With PBE, we obtain for K2As2P (C2/m) a volume of 32 Å³/atom. With phonons alone in PBEsol, at 300 K, we obtain for Rh2ZnIn (Fm-3m) a mean free path of electrons at 300 K of 39.3 nm.